DFT results

Within r²SCAN, Ca5Ge3 on Ge(111) is found to have an interfacial energy σ of 0.25 J m⁻².